DFT results

Ti2CoMg in F-43m
functional: RPA@PBEsol
remark: doubtful: it includes the strain energy of another functional's geometry
formation energy from the elements: 0.17 eV atom⁻¹

orthorhombic CoRu₅W₂ in Amm2
functional: PBEsol
atomic volume: 13.5 Å³/atom